First-principles data

crystal & space group & method & shear modulus [GPa] & tensile modulus [GPa] \\
\hline
ScV$_7$O$_{19}$ & #148 & r²SCAN & 6 & 13 \\